DFT results

CaMnCl₆ in C2, isolated sheet, layer count 2 by rVV10 -> net magnetization 0.38 μB per atom